Calculated properties

| Crystal | System | Method | Remark | Result |
|---|---|---|---|---|
| thermal ALD of PtSi on Si-terminated PtSi(011) (axes b < a < c) from Pt(CH3)2(cod), then SiHCl3, then H2 | doses: 10 Pa for 2 s then 100 Pa for 10 s then 100 Pa for 10 s, with 5 s purges, cod: 1,5-cyclooctadiene | a mean-field microkinetic model on rev-vdW-DF2 (worse than guessing on published processes) | this model missed its lab check; growth from the precursor alone may be false; the model has no sink for the precursor's carbon, so any that stays limits growth; some by-products' volatility is assumed; no growth of PtSi; that may be false, as this functional puts deposition too far uphill | net Pt growth per cycle (200 °C) 0.00 atoms/nm²; net Si growth per cycle (200 °C) 0.00 atoms/nm² |
| Pt thermal ALD on Pt(111) with PtF₆ as the precursor and SiH₄ as the co-reactant | doses: 10 Pa for 2 s then 100 Pa for 10 s, with 5 s purges | a mean-field microkinetic model on rev-vdW-DF2 (worse than guessing on published processes) | this model missed its lab check; some by-products' volatility is assumed; saturation is unsure, as dense layers rebuild the surface; by-products leave only because the model's crowding weakens their binding; self-limited growth | net Pt growth per cycle (300 °C) 0.72 atoms/nm²; net Pt growth per cycle (400 °C) 4.5 atoms/nm² |